First-principles data

| crystal | space group | case | functional | remark | result |
|---|---|---|---|---|---|
| zinc-blende GaAs | F-43m | Ga on As's site next to N on As's site, charge -2, Cs symmetry, local vibrational mode: the 3rd highest of 3 | DFT (r2SCAN) | - | proportion of the vibrational mode's kinetic energy localised on the nitrogen of the defect 0.94; angular deviation from ⟨111⟩ of the motion of the nitrogen atom in the defect 12 ° |
| InP | - | Si-O pair (Si_In–O_P), charge +2, Cs symmetry, local vibrational mode: the 3rd highest of 7 found about its light atoms | DFT (r2SCAN) | the defect has a further local mode, which wasn't calculated | proportion of the vibrational mode's kinetic energy localised on the silicon of the defect 0.50; mode KE fraction on one P at 2.32 Å from defect Si (higher of 2 values) 0.15; lower of the kinetic energy distribution (KED) fractions for the 2 phosphorus atoms 2.32 Å from the defect's silicon 0.15; proportion of the vibrational mode's kinetic energy localised on the oxygen of the defect 0.13; fractional contribution to the mode kinetic energy from a P neighbour 2.40 Å away from the Si of the defect 0.04; angular deviation from ⟨100⟩ of the motion of the silicon atom in the defect 8 ° |
| ZnO | - | Li-Li pair (Li_i–Li_Zn), charge 0, Cs symmetry, local vibrational mode: the 7th highest of 8, in a phonon gap | DFT (r2SCAN) | the structure may be metastable in r2SCAN | fraction of the mode's kinetic energy on an O atom 1.95 Å from the defect's Li (larger fraction of 2 such atoms) 0.04; mode kinetic energy fraction on the defect Li with the longer nearest-neighbor Li–O distance 0.03; mode kinetic energy fraction on O at 1.95 Å from the defect Li atom (lower value of 2 such neighbors) 0.03 |
| GaN | - | P-B pair (P_N–B_Ga), charge 0, Cs symmetry, local vibrational mode: the 6th highest of 7, in a phonon gap | DFT (r2SCAN) | - | proportion of the vibrational mode's kinetic energy localised on the boron of the defect 0.21; squared amplitude of the normalised mass-weighted eigenvector on one N atom at a distance of 1.65 Å from the defect B 0.20; fraction of the mode's kinetic energy on an N atom 1.64 Å from the defect's B (larger fraction of 2 such atoms) 0.13; mode kinetic energy fraction on N at 1.64 Å from the defect B atom (lower value of 2 such neighbors) 0.12; fractional contribution to the mode kinetic energy from a P neighbour 1.96 Å away from the B of the defect 0.12; squared amplitude of the normalized mass-weighted eigenvector on a Ga atom close to the defect 0.04 |
| zinc-blende GaP | F-43m | Te on P's site next to interstitial H, charge 0, C3v symmetry, local vibrational mode: the highest of 2, mainly a stretch of Ga-H | DFT (r2SCAN) | the cell may be too small | proportion of the vibrational mode's kinetic energy localised on the hydrogen of the defect 0.99; angular deviation from ⟨111⟩ of the motion of the hydrogen atom in the defect 0 ° |
| c-BN | - | B self-interstitial (B_i), charge 0, C2v symmetry, local vibrational mode: the 3rd highest of 3 | DFT (r2SCAN) | may lie within the host's longitudinal optical band | proportion of the vibrational mode's kinetic energy localised on the boron of the defect 0.44; E_kin(atom)/E_kin(mode) for one B at 1.54 Å from the defect B 0.26; E_kin(atom)/E_kin(mode) for one B at 1.55 Å from the defect B 0.23; angular deviation from ⟨110⟩ of the motion of the boron atom in the defect 0 ° |
| AlAs | - | O-C pair (O_As–C_As), charge 0, Cs symmetry, local vibrational mode: the 12th highest of 12 found about its light atoms, in a phonon gap | DFT (r2SCAN) | further local modes may be missing | mode kinetic energy fraction on the 3rd-largest contributor of 4 nearby As atoms 0.03; fraction of the mode's kinetic energy on a nearby As atom (4th largest contribution among 4 such atoms) 0.02 |
| 4H-SiC | P63mc | Mg on Si's site next to interstitial F, 4H polytype, charge -1, C1 but nearly Cs symmetry, local vibrational mode: the 2nd highest of 6 found about its light atoms, mostly of atoms other than the defect's F and Mg | DFT (r2SCAN) | the structure changed as it relaxed; further local modes may be missing; may lie within the host's longitudinal optical band | fractional contribution to the mode kinetic energy from a C neighbour 2.08 Å away from the Mg of the defect 0.61; fractional contribution to the mode kinetic energy from a Si neighbour 2.60 Å away from the Mg of the defect 0.07; mode KE fraction on one C at 2.03 Å from defect Mg (higher of 2 values) 0.04; lower of the kinetic energy distribution (KED) fractions for the 2 carbon atoms 2.03 Å from the defect's magnesium 0.04 |
| alpha-Al2O3 | R-3c | O-Si pair (O_i–Si_Al), charge +1, C1 symmetry, local vibrational mode: the 2nd highest of 2, shared by the defect's O and Si | DFT (r2SCAN) | - | proportion of the vibrational mode's kinetic energy localised on the silicon of the defect 0.36; proportion of the vibrational mode's kinetic energy localised on the oxygen of the defect 0.16; fraction of the mode's kinetic energy on one O atom 1.41 Å from the defect O atom 0.13; squared amplitude of the normalised mass-weighted eigenvector on one O atom at a distance of 1.71 Å from the defect Si 0.12; vibration angle of the defect's Si atom with respect to the c-axis 44 ° |
| beta-Ga2O3 | C2/m | Ca on Ga's site next to Si on Ga's site, charge 0, at a 6-fold site of Ga and a 4-fold site of Ga, C1 symmetry, local vibrational mode: the 3rd highest of 4, mainly a stretch of O-Si | DFT (r2SCAN) | may lie within the host's longitudinal optical band | fraction of the mode's kinetic energy on an O atom 1.66 Å from the defect's Si (larger fraction of 2 such atoms) 0.47; proportion of the vibrational mode's kinetic energy localised on the silicon of the defect 0.32; mode kinetic energy fraction on O at 1.66 Å from the defect Si atom (lower value of 2 such neighbors) 0.05; squared amplitude of the normalised mass-weighted eigenvector on one O atom at a distance of 1.61 Å from the defect Si 0.03 |
| 2H-WS2 | - | Ta-N pair (Ta_W–N_S), 2H polytype, at the measured lattice, charge -1, Cs symmetry, local vibrational mode: the highest of 4 | DFT (r2SCAN) | - | proportion of the vibrational mode's kinetic energy localised on the nitrogen of the defect 0.92; vibration angle of the defect's N atom with respect to the c-axis 25 ° |
| zinc-blende SiGe | - | O-B pair (O_i–B_Ge), an ordered alloy, charge -1, Cs symmetry, local vibrational mode: the 9th highest of 11, in a phonon gap | DFT (r2SCAN) | - | proportion of the vibrational mode's kinetic energy localised on the oxygen of the defect 0.02 |
| GaSb | - | vacancy-Be pair (v_Sb–Be_Ga), charge 0, Cs symmetry, local vibrational mode: the 2nd highest of 3, mainly a stretch of Sb-Be | DFT (r2SCAN) | - | proportion of the vibrational mode's kinetic energy localised on the beryllium of the defect 0.95; fractional contribution to the mode kinetic energy from a Sb neighbour 2.42 Å away from the Be of the defect 0.03; angular deviation from ⟨111⟩ of the motion of the beryllium atom in the defect 20 ° |
| A-La2O3 | - | O self-interstitial (O_i), charge 0, at a 6-fold site of O, Ci but nearly C2h symmetry, local vibrational mode: the only one, mainly a stretch of O-O | DFT (r2SCAN) | - | proportion of the vibrational mode's kinetic energy localised on the oxygen of the defect 0.50; fraction of the mode's kinetic energy on one O atom 1.45 Å from the defect O atom 0.50; vibration angle of the defect's O atom with respect to the c-axis 56 ° |
| cubic Sc2O3 | - | N-Al pair (N_O–Al_Sc), charge +4, C1 symmetry, local vibrational mode: the 4th highest of 6 found about its light atoms, mainly a stretch of O-Al | DFT (r2SCAN) | - | squared amplitude of the normalised mass-weighted eigenvector on one O atom at a distance of 1.74 Å from the defect Al 0.63; proportion of the vibrational mode's kinetic energy localised on the aluminum of the defect 0.26; angular deviation from ⟨110⟩ of the motion of the aluminum atom in the defect 8 ° |
| monoclinic ZrO2 | P21/c | C on O's site next to Y on Zr's site, charge +3, at a 3-fold site of O, C1 symmetry, local vibrational mode: the 2nd highest of 3, mainly a stretch of O-C | DFT (r2SCAN) | - | proportion of the vibrational mode's kinetic energy localised on the carbon of the defect 0.66; squared amplitude of the normalised mass-weighted eigenvector on one O atom at a distance of 1.32 Å from the defect C 0.28; squared amplitude of the normalised mass-weighted eigenvector on one O atom at a distance of 1.30 Å from the defect C 0.04 |